Relaxed structures from a DFT study of these cases:
- interstitial O in Al3Hf (I4/mmm)
- interstitial O next to a vacancy of Hf in Al3Hf (I4/mmm)
- off-center O on Al's site in Al3Hf (I4/mmm)

They can include metastable forms and reference structures, such as a clean host or a free molecule. Learned potentials proposed many of the starting structures, and made any amorphous part.

A periodic cell (Al191Hf64O), relaxed in r2SCAN:
256
Lattice="0 0 17.7043 0 15.692 8.8522 -15.692 0 8.8522" pbc="T T T"
Al -1.962 0.005 2.234
Hf -1.961 1.96 4.432
Al -3.945 0.021 4.477
Al -7.859 1.962 6.644
Al -3.928 1.97 6.649
Al -5.895 3.921 6.642
Al -1.962 3.92 6.64
Al -3.934 5.872 6.633
Al -1.962 7.795 6.603
Al -5.893 0.01 6.652
Al -1.961 0.012 6.655
Al -1.962 9.674 8.601
Al -1.962 5.878 8.848
Hf -3.941 7.827 8.842
Hf -3.923 0.003 8.86
Hf 0 0.003 8.86
Al -13.732 1.958 8.851
Al -9.817 1.955 8.853
Al -5.89 1.96 8.859
Al -1.962 1.964 8.863
Hf -11.769 3.925 8.852
Hf -7.852 3.921 8.853
Hf -3.926 3.921 8.854
Al -9.804 5.889 8.852
Al -5.892 5.879 8.853
Hf -7.834 7.857 8.852
Al -5.85 9.838 8.856
Hf -3.719 11.825 8.854
Hf -0.204 11.825 8.854
Hf -0.02 15.673 8.862
O -1.961 12.624 9.563
Al -1.962 7.836 11.049
Al -3.892 9.817 11.043
Al -0.031 9.817 11.043
Al -13.696 0.033 11.08
Al -5.886 -0.001 11.069
Al -1.962 0.002 11.072
Al -15.685 1.963 11.075
Al -11.757 1.971 11.066
Al -7.849 1.958 11.066
Al -3.926 1.96 11.069
Al -13.727 3.921 11.062
Al -9.802 3.927 11.065
Al -5.886 3.922 11.067
Al -1.962 3.918 11.068
Al -11.764 5.886 11.062
Al -7.843 5.89 11.063
Al -3.923 5.878 11.065
Al 0 5.878 11.065
Al -9.801 7.85 11.061
Al -5.879 7.856 11.063
Al -7.833 9.818 11.063
Al -5.849 11.775 11.065
Al -4.008 13.843 11.18
Al -1.962 11.874 11.257
Al -15.67 0.021 13.33
Al -11.756 0.011 13.284
Hf -13.714 1.976 13.287
Hf -9.798 1.963 13.281
Hf -5.887 1.963 13.279
Hf -1.962 1.956 13.285
Al -15.689 3.921 13.275
Al -11.756 3.928 13.281
Al -7.842 3.927 13.276
Al -3.922 3.921 13.281
Al -0.001 3.921 13.281
Hf -13.723 5.878 13.275
Hf -9.801 5.889 13.278
Hf -5.88 5.888 13.276
Hf -1.962 5.882 13.275
Al -11.765 7.844 13.272
Al -7.841 7.852 13.281
Al -3.917 7.851 13.27
Al -0.006 7.851 13.27
Hf -13.725 9.8 13.27
Hf -9.808 9.808 13.277
Hf -5.877 9.814 13.274
Hf -1.962 9.819 13.26
Al -11.769 11.768 13.281
Al -7.849 11.765 13.277
Al -3.938 11.793 13.303
Hf -9.806 13.729 13.28
Hf -5.911 13.743 13.303
Hf -1.962 13.768 13.305
Al -15.67 9.78 15.45
Al -13.722 0.01 15.504
Al -15.687 1.97 15.501
Al -11.756 1.962 15.496
Al -7.84 1.959 15.496
Al -3.925 1.959 15.497
Al 0.002 1.959 15.497
Al -13.72 3.921 15.494
Al -9.801 3.924 15.494
Al -5.882 3.922 15.492
Al -1.962 3.919 15.488
Al -15.681 5.872 15.485
Al -11.761 5.882 15.493
Al -7.843 5.888 15.491
Al -3.921 5.884 15.489
Al -0.002 5.884 15.489
Al -13.723 7.838 15.484
Al -9.807 7.85 15.493
Al -5.881 7.848 15.488
Al -1.962 7.845 15.485
Al -11.777 9.811 15.494
Al -7.848 9.809 15.49
Al -3.922 9.809 15.487
Al -0.001 9.809 15.487
Al -13.734 11.77 15.482
Al -9.812 11.768 15.493
Al -5.891 11.767 15.497
Al -1.962 11.777 15.498
Al -11.773 13.727 15.491
Al -7.853 13.733 15.497
Al -3.933 13.737 15.504
Al -9.816 15.69 15.496
Al -1.961 1.931 17.715
Al -13.725 1.96 17.711
Al -9.798 1.955 17.705
Al -5.883 1.958 17.703
Hf -15.689 3.921 17.706
Hf -11.763 3.921 17.706
Hf -7.846 3.925 17.704
Hf -3.917 3.908 17.705
Hf -0.006 3.908 17.705
Al -13.723 5.879 17.705
Al -9.811 5.889 17.704
Al -5.882 5.882 17.7
Al -1.962 5.879 17.699
Hf -15.674 7.827 17.694
Hf -7.849 7.848 17.702
Hf -3.922 7.844 17.697
Hf -0.001 7.844 17.697
Hf -11.781 7.857 17.704
Al -13.765 9.838 17.708
Al -9.817 9.814 17.704
Al -5.885 9.807 17.699
Al -1.962 9.808 17.698
Hf -11.786 11.778 17.706
Hf -7.848 11.769 17.705
Hf -3.925 11.77 17.702
Al -13.795 13.705 17.716
Al -9.817 13.728 17.708
Al -5.888 13.732 17.712
Al -1.961 13.732 17.708
Hf -11.793 15.675 17.707
Hf -7.854 15.69 17.708
Al -13.729 -0.001 19.921
Al -5.919 0.033 19.933
Al -15.689 1.96 19.921
Al -11.766 1.958 19.919
Al -7.858 1.971 19.918
Al -3.93 1.963 19.927
Al -13.729 3.922 19.92
Al -9.813 3.927 19.917
Al -5.888 3.921 19.915
Al -1.961 3.919 19.919
Al -11.772 5.89 19.915
Al -7.851 5.886 19.914
Al -3.925 5.878 19.911
Al -5.888 7.84 19.91
Al -1.961 7.839 19.906
Al -13.736 7.856 19.916
Al -9.814 7.85 19.913
Al -11.782 9.818 19.915
Al -7.85 9.807 19.914
Al -3.928 9.802 19.905
Al -13.766 11.775 19.917
Al -9.811 11.77 19.916
Al -5.889 11.765 19.912
Al -1.961 11.765 19.907
Al -11.778 13.725 19.921
Al -7.848 13.729 19.92
Al -3.924 13.73 19.917
Al 0.001 13.73 19.917
Al -9.809 15.689 19.92
Al -15.607 13.843 20.032
Al -7.859 0.011 22.136
Hf -13.728 1.963 22.131
Hf -9.817 1.963 22.133
Hf -5.901 1.976 22.14
Al -11.773 3.927 22.128
Al -7.859 3.928 22.133
Al -3.926 3.921 22.128
Hf -13.735 5.888 22.129
Hf -9.814 5.889 22.13
Hf -5.892 5.878 22.127
Hf -1.961 5.878 22.124
Al -7.85 7.844 22.124
Al -3.934 7.831 22.104
Al -11.774 7.852 22.133
Hf -13.738 9.814 22.126
Hf -9.807 9.808 22.129
Hf -5.89 9.8 22.122
Hf -1.961 9.78 22.099
Al -11.766 11.765 22.129
Al -7.846 11.768 22.133
Al -3.924 11.756 22.087
Al 0.001 11.756 22.087
Hf -9.809 13.729 22.132
Hf -5.881 13.725 22.13
Hf -1.961 13.726 22.125
Al -7.842 15.688 22.134
Al -3.924 15.69 22.14
Al 0.001 15.69 22.14
Al -15.677 11.793 22.155
Hf -13.704 13.743 22.155
Al -1.961 11.701 24.193
Al -11.775 1.959 24.348
Al -13.733 3.922 24.344
Al -9.814 3.924 24.346
Al -11.772 5.888 24.344
Al -7.854 5.882 24.345
Al -13.734 7.848 24.34
Al -9.808 7.85 24.345
Al -5.892 7.838 24.336
Al -11.767 9.809 24.342
Al -7.838 9.811 24.346
Al -3.945 9.78 24.302
Al -13.724 11.767 24.35
Al -9.803 11.768 24.345
Al -5.881 11.77 24.334
Al -11.762 13.733 24.35
Al -7.842 13.727 24.343
Al -3.928 13.728 24.311
Al -9.799 15.69 24.348
Al -5.881 15.689 24.347
Al -15.682 13.737 24.356
Al -1.961 15.688 24.351
Al -13.733 5.882 26.553
Hf -11.766 7.848 26.554
Al -13.73 9.807 26.551
Al -9.798 9.814 26.557
Hf -15.69 11.77 26.554
Hf -11.767 11.769 26.557
Hf -7.829 11.778 26.558
Al -13.727 13.732 26.564
Al -9.798 13.728 26.561
Al -5.82 13.705 26.568
Hf -11.761 15.69 26.56
Hf -7.822 15.675 26.559
Hf -3.903 15.673 26.566
Al -15.69 5.878 28.764
Al -13.727 7.84 28.762
Al -15.687 9.802 28.757
Al -11.765 9.807 28.766
Al -13.726 11.765 28.764
Al -9.804 11.77 28.768
Al -11.767 13.729 28.773
Al -7.837 13.725 28.773
Al -9.806 15.689 28.772
Al -15.681 7.831 30.956
Hf -13.734 13.725 30.982
Al -11.773 15.688 30.987
Al -15.687 13.728 33.163
Al -13.734 15.689 33.199

A periodic cell (Al191Hf64O), relaxed in r2SCAN:
256
Lattice="0 0 17.7043 0 15.692 8.8522 -15.692 0 8.8522" pbc="T T T"
Al 0 1.968 2.224
Al -7.846 0.001 4.432
Al -3.922 -0.001 4.42
Al 0 -0.001 4.415
Hf -5.884 1.962 4.43
Hf -1.96 1.962 4.429
Al -3.923 3.925 4.43
Al 0 3.927 4.431
Hf -1.962 5.891 4.431
Al 0 7.854 4.441
Al -1.958 0 6.634
Al -7.844 1.96 6.641
Al -3.921 1.959 6.642
Al 0 1.963 6.638
Al -5.884 3.921 6.641
Al -1.962 3.926 6.64
Al -3.924 5.885 6.643
Al 0 5.888 6.643
Al -1.964 7.852 6.648
Al 0 9.827 6.638
Hf 0 0.003 8.846
Al -1.96 1.966 8.842
Hf 0 11.767 8.83
Hf -7.846 0 8.855
Al -13.717 1.975 8.915
Al -9.805 1.965 8.859
Al -5.879 1.956 8.851
Hf -11.756 3.938 8.863
Hf -7.842 3.918 8.855
Hf -3.925 3.924 8.854
Hf 0 3.93 8.85
Al -9.796 5.888 8.856
Al -5.886 5.883 8.856
Al -1.964 5.886 8.853
Hf -3.927 7.842 8.856
Hf 0 7.844 8.855
Hf -7.841 7.851 8.853
Al -5.883 9.811 8.856
Al -1.966 9.807 8.87
Al -1.956 11.778 11.049
Al 0 13.732 11.045
Al -9.806 0 11.07
Al -5.882 0 11.069
Al -1.934 0.002 11.086
Al -11.768 1.964 11.072
Al -7.844 1.959 11.07
Al -3.921 1.957 11.069
Al 0 1.999 11.051
Al -13.729 3.935 11.074
Al -9.802 3.923 11.07
Al -5.884 3.921 11.069
Al -1.969 3.934 11.062
Al -11.759 5.884 11.07
Al -7.843 5.884 11.067
Al -3.928 5.887 11.067
Al 0 5.886 11.067
Al -9.8 7.843 11.068
Al -5.885 7.849 11.067
Al -1.963 7.843 11.066
Al -7.844 9.81 11.067
Al -3.92 9.81 11.064
Al 0 9.806 11.062
Al -5.886 11.771 11.067
Al -3.917 13.729 11.06
Al -1.957 15.684 11.056
Al -11.77 -0.001 13.272
Al -7.846 0.001 13.284
Al 0 0.177 13.276
Hf -13.732 1.962 13.281
Hf -9.808 1.962 13.282
Hf -5.878 1.955 13.279
Hf -1.994 1.995 13.285
Al -11.769 3.925 13.283
Al -7.844 3.92 13.278
Al -3.939 3.937 13.279
Al 0 3.923 13.292
Hf -13.73 5.891 13.283
Hf -9.805 5.883 13.281
Hf -5.889 5.888 13.28
Hf -1.963 5.882 13.282
Al -11.76 7.842 13.287
Al -7.846 7.847 13.277
Al -3.924 7.846 13.275
Al 0 7.843 13.273
Hf -13.711 9.802 13.273
Hf -9.803 9.806 13.278
Hf -5.885 9.809 13.278
Hf -1.961 9.806 13.275
Al -11.768 11.771 13.288
Al -7.847 11.771 13.28
Al -3.922 11.77 13.268
Al 0 11.77 13.258
Hf -9.807 13.735 13.28
Hf -5.883 13.731 13.28
Hf -1.961 13.73 13.271
Al -13.734 0 15.486
Al -2.036 0.129 15.545
Al -11.771 1.959 15.494
Al -7.848 1.96 15.493
Al -3.959 1.995 15.506
Al 0 1.957 15.508
Al -13.73 3.926 15.492
Al -9.808 3.921 15.494
Al -5.897 3.934 15.496
Al -1.97 3.922 15.506
Al -11.768 5.885 15.495
Al -7.85 5.886 15.494
Al -3.929 5.887 15.493
Al 0 5.883 15.494
Al -9.805 7.845 15.493
Al -5.89 7.846 15.491
Al -1.964 7.842 15.488
Al -13.728 7.852 15.501
Al -11.757 9.803 15.499
Al -7.846 9.809 15.491
Al -3.925 9.805 15.486
Al 0 9.805 15.483
Al -13.705 11.704 15.507
Al -9.807 11.772 15.491
Al -5.884 11.77 15.489
Al -1.962 11.765 15.482
Al -11.779 13.726 15.478
Al -7.843 13.732 15.492
Al -3.925 13.73 15.487
Al 0 13.727 15.482
Al -9.813 15.689 15.491
Al -5.882 15.69 15.493
Al -13.755 13.733 17.535
Hf -7.846 0 17.707
Hf 0 0.019 17.698
Al -13.732 1.966 17.694
Al -9.813 1.956 17.703
Al -5.887 1.965 17.711
Hf -11.767 3.924 17.706
Hf -7.85 3.918 17.707
Hf -3.936 3.938 17.715
Hf 0 3.927 17.713
Al -13.728 5.886 17.705
Al -9.806 5.883 17.708
Al -5.896 5.888 17.708
Al -1.965 5.886 17.706
Hf -11.765 7.842 17.708
Hf -3.933 7.84 17.703
Hf 0 7.841 17.701
Hf -7.851 7.851 17.705
Al -13.726 9.807 17.723
Al -9.809 9.811 17.708
Al -5.887 9.808 17.699
Al -1.972 9.796 17.672
Hf -11.764 11.776 17.706
Hf -7.845 11.771 17.705
Hf -3.925 11.768 17.702
Hf 0 11.753 17.693
Al -9.803 13.731 17.713
Al -5.882 13.733 17.707
Al -1.958 13.723 17.666
Hf -11.763 15.69 17.711
Hf -3.911 15.685 17.714
Al -1.975 1.975 17.767
Al 0 13.699 19.81
Al -13.758 0.002 19.938
Al -9.81 0 19.921
Al -5.886 0 19.922
Al -11.771 1.957 19.921
Al -7.848 1.959 19.922
Al -3.924 1.964 19.924
Al -13.723 3.934 19.915
Al -9.808 3.921 19.921
Al -5.89 3.923 19.922
Al -1.963 3.935 19.926
Al -11.764 5.887 19.919
Al -7.849 5.884 19.919
Al -3.933 5.884 19.922
Al 0 5.888 19.922
Al -13.729 7.843 19.919
Al -9.807 7.849 19.919
Al -5.892 7.843 19.92
Al -1.976 7.836 19.915
Al 0 9.738 19.867
Al -11.772 9.81 19.916
Al -7.848 9.81 19.919
Al -3.936 9.795 19.915
Al -2.006 11.743 19.876
Al -13.736 11.778 19.901
Al -9.806 11.771 19.92
Al -5.883 11.77 19.923
Al -11.775 13.729 19.912
Al -7.845 13.731 19.92
Al -3.924 13.735 19.927
Al -13.735 15.684 19.908
Al 0 11.632 21.754
Hf -13.698 1.995 22.137
Hf -9.814 1.955 22.132
Al -11.753 3.937 22.131
Al -7.848 3.92 22.13
Hf -13.729 5.882 22.134
Hf -9.803 5.888 22.132
Hf -5.887 5.883 22.133
Al -11.768 7.846 22.127
Al -7.846 7.847 22.13
Al -3.932 7.842 22.14
Hf -13.731 9.806 22.128
Hf -9.807 9.809 22.13
Hf -5.889 9.806 22.13
Hf -1.981 9.802 22.125
Al -11.77 11.77 22.12
Al -7.845 11.771 22.132
Al -3.924 11.771 22.14
Hf -13.731 13.73 22.123
Hf -9.809 13.731 22.132
Hf -5.885 13.735 22.133
Al -3.896 15.673 22.135
Hf -1.842 13.712 22.175
O 0 14.264 22.977
Al -9.795 3.934 24.348
Al -11.763 5.887 24.345
Al -7.842 5.886 24.346
Al -13.728 7.842 24.34
Al -9.802 7.846 24.343
Al -5.887 7.845 24.345
Al -11.767 9.805 24.338
Al -7.846 9.809 24.343
Al -13.73 11.765 24.334
Al -9.808 11.77 24.342
Al -5.885 11.772 24.343
Al -11.767 13.73 24.339
Al -7.849 13.732 24.344
Al -3.913 13.726 24.33
Al -9.81 15.69 24.345
Al -5.879 15.689 24.343
Al -13.656 0.129 24.397
Al -11.733 1.995 24.358
Al -13.722 3.922 24.358
Al -3.935 9.803 24.351
Al -1.987 11.704 24.36
Al -1.937 13.733 26.387
Al -13.72 9.796 26.525
Al -13.734 13.723 26.518
Al -13.727 5.886 26.558
Hf -11.759 7.84 26.555
Al -9.805 9.808 26.551
Hf -11.767 11.768 26.554
Hf -7.847 11.771 26.557
Hf -3.928 11.776 26.558
Al -9.81 13.733 26.559
Al -5.889 13.731 26.565
Hf -11.781 15.685 26.566
Hf -3.929 15.69 26.563
Al -13.686 11.743 28.728
Al -13.716 7.836 28.768
Al -11.756 9.795 28.767
Al -9.809 11.77 28.775
Al -11.768 13.735 28.78
Al -7.847 13.731 28.772
Hf -13.85 13.712 31.027
Al -11.796 15.673 30.987

A periodic cell (Al191Hf64O), relaxed in r2SCAN:
256
Lattice="0 0 17.7043 0 15.692 8.8522 -15.692 0 8.8522" pbc="T T T"
Al -1.957 0.023 2.247
Al -7.848 0.002 4.431
Al -3.925 0.002 4.442
Hf -5.886 1.965 4.428
Hf -1.961 1.965 4.434
Al -3.922 3.928 4.429
Al 0.002 3.928 4.428
Hf -1.96 5.891 4.43
Al -9.811 0.001 6.638
Al -5.89 0.002 6.638
Al -1.959 0.002 6.638
Al -7.848 1.966 6.639
Al -3.924 1.969 6.639
Al -5.885 3.929 6.64
Al -1.96 3.931 6.64
Al -3.919 5.894 6.64
Al -0.003 5.895 6.641
Al -1.959 7.877 6.64
Hf -7.851 0.003 8.849
Hf -3.928 0.005 8.839
Al -9.812 1.962 8.847
Al -5.889 1.967 8.844
Al -1.96 1.967 8.84
Al -5.884 5.887 8.85
Hf -15.681 0.012 8.883
Al -13.724 1.961 8.855
Hf -11.769 3.926 8.854
Hf -7.85 3.926 8.851
Hf -3.922 3.929 8.851
Hf 0.001 3.928 8.852
Al -9.808 5.885 8.853
Al -1.96 5.89 8.855
Hf -7.846 7.845 8.852
Hf -3.923 7.85 8.855
Al -5.886 9.804 8.853
Al -1.959 9.807 8.916
Hf -3.931 11.761 8.875
Al -1.959 13.731 9.093
Al -1.965 0.029 11.015
Al -13.726 0.005 11.065
Al -9.806 0 11.067
Al -5.896 0.009 11.054
Al -15.681 1.972 11.082
Al -11.767 1.964 11.067
Al -7.853 1.967 11.062
Al -3.93 1.968 11.056
Al -13.727 3.93 11.07
Al -9.809 3.926 11.066
Al -5.887 3.926 11.063
Al -1.962 3.92 11.066
Al -11.769 5.887 11.068
Al -7.847 5.885 11.067
Al -3.921 5.881 11.068
Al 0 5.88 11.069
Al -9.807 7.845 11.067
Al -5.885 7.84 11.068
Al -1.961 7.839 11.074
Al -7.848 9.804 11.067
Al -3.932 9.802 11.075
Al -1.957 11.746 11.099
Al -5.89 11.76 11.076
Al -3.943 13.731 11.099
Al -3.951 0.017 13.23
Al -15.688 0.002 13.296
Al -11.765 0.001 13.272
Al -7.844 0 13.276
Hf -1.96 1.921 13.286
Hf -13.728 1.964 13.282
Hf -9.806 1.965 13.279
Hf -5.893 1.969 13.275
Al -11.77 3.927 13.279
Al -7.849 3.927 13.279
Al -3.915 3.91 13.283
Al -0.007 3.909 13.28
Hf -13.733 5.893 13.281
Hf -9.809 5.887 13.28
Hf -5.881 5.879 13.279
Hf -1.96 5.878 13.282
Al -11.769 7.849 13.284
Al -7.845 7.842 13.278
Al -3.922 7.841 13.281
Al 0.002 7.841 13.28
Hf -13.726 9.807 13.276
Hf -9.806 9.805 13.278
Hf -5.886 9.804 13.28
Hf -1.961 9.804 13.286
Al -11.769 11.769 13.279
Al -7.848 11.767 13.283
Al -3.925 11.767 13.294
Hf -9.808 13.731 13.277
Hf -5.889 13.731 13.285
Hf -1.961 13.731 13.289
Al -13.724 0.001 15.491
Al -9.802 -0.001 15.488
Al -5.889 0.023 15.483
Al -3.92 1.931 15.486
Al -15.69 1.967 15.493
Al -11.766 1.963 15.491
Al -7.853 1.968 15.49
Al -13.73 3.928 15.493
Al -9.809 3.926 15.491
Al -5.88 3.92 15.491
Al -1.959 3.892 15.493
Al -11.771 5.887 15.492
Al -7.845 5.883 15.491
Al -3.919 5.875 15.492
Al -0.003 5.874 15.494
Al -9.812 7.849 15.492
Al -5.885 7.84 15.492
Al -1.96 7.838 15.492
Al -13.731 7.851 15.494
Al -15.684 9.846 15.499
Al -11.778 9.817 15.492
Al -7.848 9.803 15.491
Al -3.924 9.8 15.491
Al -13.759 11.783 15.487
Al -9.811 11.768 15.491
Al -5.89 11.767 15.49
Al -1.959 11.767 15.49
Al -11.779 13.731 15.48
Al -7.85 13.731 15.491
Al -3.926 13.731 15.488
Al -13.743 13.731 17.598
Hf -15.687 0.003 17.694
Hf -11.763 0.001 17.702
Hf -7.843 0.002 17.706
Hf -3.931 0.008 17.727
Al -13.727 1.965 17.699
Al -9.806 1.963 17.705
Al -5.886 1.965 17.706
Hf -11.767 3.925 17.705
Hf -7.846 3.924 17.705
Hf -3.923 3.919 17.707
Al -13.731 5.886 17.704
Al -9.808 5.884 17.705
Al -5.884 5.882 17.702
Al -1.96 5.879 17.707
Hf -11.769 7.843 17.706
Hf -7.85 7.843 17.703
Hf -3.922 7.84 17.703
Hf 0.001 7.841 17.704
Hf -15.689 7.853 17.709
Al -13.724 9.808 17.707
Al -9.812 9.807 17.699
Al -5.889 9.802 17.696
Al -1.96 9.802 17.692
Hf -15.681 11.757 17.735
Hf -11.77 11.774 17.704
Hf -7.851 11.766 17.701
Hf -3.928 11.764 17.691
Al -9.808 13.731 17.705
Al -5.892 13.731 17.688
Al -1.962 13.731 17.691
Hf -11.77 15.687 17.704
Al -1.959 1.962 17.768
Al -13.716 -0.001 19.913
Al -9.804 0.003 19.917
Al -5.89 0.009 19.928
Al -15.688 1.965 19.914
Al -11.765 1.966 19.918
Al -7.848 1.965 19.92
Al -3.932 1.967 19.927
Al -13.727 3.923 19.918
Al -9.807 3.924 19.919
Al -5.885 3.929 19.92
Al -1.961 3.93 19.926
Al -11.769 5.882 19.92
Al -7.847 5.884 19.919
Al -3.921 5.888 19.92
Al 0 5.889 19.921
Al -13.727 7.839 19.923
Al -9.809 7.843 19.918
Al -5.887 7.843 19.915
Al -1.962 7.849 19.918
Al -15.681 9.797 19.934
Al -11.767 9.805 19.92
Al -7.853 9.803 19.915
Al -3.93 9.801 19.908
Al -1.965 11.74 19.867
Al -13.726 11.764 19.917
Al -9.806 11.769 19.919
Al -5.896 11.76 19.906
Al -11.768 13.731 19.914
Al -7.848 13.731 19.913
Al -3.966 13.731 19.86
Al -15.663 13.731 19.951
Hf -1.983 13.731 22.035
Al -11.769 0 22.131
Hf -13.726 1.962 22.128
Hf -9.806 1.964 22.13
Al -11.769 3.92 22.136
Al -7.845 3.927 22.13
Hf -13.733 5.876 22.133
Hf -9.809 5.882 22.132
Hf -5.881 5.89 22.131
Al -11.77 7.842 22.131
Al -7.849 7.842 22.131
Al -3.915 7.859 22.136
Al -0.007 7.86 22.132
Hf -13.728 9.805 22.134
Hf -9.806 9.804 22.131
Hf -5.893 9.8 22.127
Hf -1.96 9.848 22.138
Al -15.688 11.767 22.148
Al -11.765 11.768 22.124
Al -7.844 11.769 22.128
Al -3.951 11.752 22.082
Hf -13.725 13.731 22.132
Hf -9.805 13.731 22.13
Hf -5.869 13.731 22.13
O -2.092 13.731 24.07
Al -11.778 1.952 24.344
Al -13.731 3.918 24.346
Al -9.812 3.92 24.344
Al -11.771 5.882 24.345
Al -7.845 5.886 24.343
Al -13.73 7.841 24.345
Al -9.809 7.843 24.343
Al -5.88 7.849 24.343
Al -15.69 9.802 24.345
Al -11.766 9.806 24.343
Al -7.853 9.801 24.342
Al -3.92 9.838 24.338
Al -5.889 11.746 24.335
Al -13.724 11.768 24.343
Al -9.802 11.77 24.34
Al -15.687 13.731 24.342
Al -11.761 13.731 24.34
Al -7.826 13.731 24.344
Al -15.684 1.923 24.352
Al -1.912 11.816 24.403
Al -4.012 13.731 24.403
Al -1.912 15.645 24.403
Hf -15.687 11.766 26.546
Al -13.723 13.731 26.538
Hf -15.689 3.916 26.561
Al -13.731 5.883 26.556
Hf -11.767 7.844 26.557
Al -13.727 9.804 26.551
Al -9.806 9.806 26.557
Hf -11.763 11.768 26.554
Hf -7.843 11.767 26.558
Al -9.803 13.731 26.556
Al -5.89 13.731 26.638
Al -15.654 13.731 28.719
Al -13.727 7.846 28.77
Al -15.688 9.804 28.766
Al -11.765 9.803 28.77
Al -13.716 11.77 28.765
Al -9.804 11.766 28.769
Al -11.759 13.731 28.762
Al -7.853 13.731 28.777
Al -15.676 11.771 30.947
Al -15.676 15.69 30.947
Hf -13.727 13.731 30.983
Al -13.759 15.678 33.191
